Simulation summary

Formula; Method; Result
P-3m1 CaZn2P2(0001) on Fm-3m CaF2(111); r2SCAN+rVV10; "W_sep 0.829 J m⁻²; shortest interatomic distance across the interface 2.16 angstrom; potential step due to the interface dipole 1.04 eV"
P-1 In4Sn3O12(001) on C2/c Y2SiO5(11-1); r2SCAN+rVV10 with HSE06 band edges; "valence band step from Y2SiO5 to In4Sn3O12 -0.147 eV; conduction band step from Y2SiO5 to In4Sn3O12 -3.93 eV"
GeAsSe(001) (Pnna) grown on 4H silicon carbide (11-20); r2SCAN+rVV10; "W_sep 1.02 J m⁻²; shortest interatomic distance across the interface 2.07 angstrom; potential step due to the interface dipole -0.599 eV"
WSeS on BiTeI; HSE06 with r2SCAN's spin-orbit shift; "calculated bandgap of BiTeI 1.17 eV; calculated bandgap of WSeS 1.90 eV"